DFT results

Calculations on a Si vacancy with 4 added H atoms near the Si3N4/Si(001) interface (d_int = 3.8 Å (in Si, from interface #1)) with HISS (remark: one site in one model; the defect moves or rebonds away from this site; includes a wider rearrangement of the stack; the carrier is trapped on other atoms nearby; not checked against measurements) yield an energy required to remove 4 H as free atoms, with the charge staying at 0 of 12.27 eV and an E_bind (positive = bound) referenced to 4 H atoms in vacuum, E_F = (E_VBM + E_CBM)/2 of Si of 12.27 eV.